Task: estimate the r2SCAN result for RbYbBr3 (Pnma).
Answer: E_f -2.15 eV per atom

Q: What does r²SCAN, of the electrons alone give for K2HgSe2 (Pbam)?
A: The Δn is 0.480 and the refractive index is 2.049.

Q: What does r2SCAN give for cubic Cs3AlF6 (Fm-3m)?
A: The electronic dielectric constant is 2.21, the lowest optical phonon frequency at Γ is -33 cm^-1 and the highest zone-centre phonon wavenumber with the longitudinal-optical (LO) correction is 623 cm^-1.

Q: What does r2SCAN give for K2PdBr2F2 (Cm)?
A: The mass density is 3.64 g/cm3, the energy relative to the most stable decomposition products is 19 meV per atom and the E_coh is 3.31 eV per atom.

Task: estimate the r2SCAN result for CaAlSiN3 (Cm).
Answer: magnetic moment 0.00 μ_B/atom

Q: What does r²SCAN+rVV10 give for Tl2ZnBr4 (Pnma) (remark: without LO-TO splitting)?
A: The maximum zone-center phonon frequency (no LO-TO splitting) is 237 cm^-1.

Q: What does HSE06 give for Sr3CaSi2S8 (P1)?
A: The calculated band gap is 4.02 eV.

Q: What does r2SCAN give for Sr2TaSbO6 (P2_1/c)?
A: The magnetic moment is 0.00 μ_B/atom.

Task: estimate the r2SCAN result for Cs2MgBr4 (Pnma).
Answer: mass density 3.60 g/cm3, energy relative to the most stable decomposition products 6 meV per atom and E_coh 3.13 eV per atom

Task: estimate the phonons alone in PBEsol, at 300 K, with spin-orbit coupling result for Li2PtH2 (Immm).
Answer: resistivity due to phonon scattering at room temperature, calculated with spin-orbit interaction 7.50 μΩ-cm and conduction-electron mean free path at room temperature with spin-orbit effects included 39.5 nm

Task: estimate the r²SCAN, of the electrons alone, at long wavelengths result for tin(IV) pyrophosphate (R-3).
Answer: Δn 0.003 and refractive index 1.607

Q: What does DD-r²SCANH give for (HF)(NF3) (P21)?
A: The calculated band gap is 13.92 eV.